Calculated properties

| Compound | Space group | System | Theory | Result |
|---|---|---|---|---|
| MgLa2SnO6 | R-3, #148 | (11-20) face, 5.7 Å film | DFT-r2SCAN | calculated band gap 3.23 eV |
| Mg2Cd2HgTe5 | Imm2, #44 | (100) face, 4.6 Å film | DFT-HSE06 | electron affinity 3.15 eV |